amorphous form of InGaZnO4, O atom (bonded to 3 In; 3.44 Å from the defect) at an O vacancy (charge 0; the missing O was bonded to 3 In and 1 Zn; nearest metals Zn at 1.6 Å, In at 1.6 Å, In at 2.3 Å, In at 2.5 Å and Ga at 3.6 Å) by r2SCAN (remark: not checked against measurements; a learned potential made the glass; with the core hole its sign may differ) -> initial-state O 1s binding-energy shift (relative to its element's mean in the defect-free film) -0.39 eV, initial-state O 1s binding-energy shift (relative to the same atom without the defect) 0.03 eV